Simulation summary

Compound  Symmetry  Method  r2SCAN band gap without spin-orbit coupling [eV]
KSrAsO4·8H2O  I41md  r2SCAN meta-GGA  5.12
GaAlS3  C2/m  r2SCAN meta-GGA  2.29
C3H9IN6O  P-1  r2SCAN meta-GGA  3.91
Cs2KI3  P-3m1  r2SCAN meta-GGA  4.53
Na3ScSb2Se6  C2/m  r2SCAN meta-GGA  1.48
TlBa2PaO6  C2/m  r2SCAN meta-GGA  2.94
C18H24Br4I2S8  C2/m  r2SCAN meta-GGA  0.57
Li2CeSe2S  Cmmm  r2SCAN meta-GGA  0.86
Ba2CdUS6  C2/m  r2SCAN meta-GGA  1.06
Rb2CeBr4F2  C2/m  r2SCAN meta-GGA  1.22
Ra(OH)2·H2O  Pmc21  r2SCAN meta-GGA  4.43
beta-HfB2O5  -  r2SCAN meta-GGA  5.01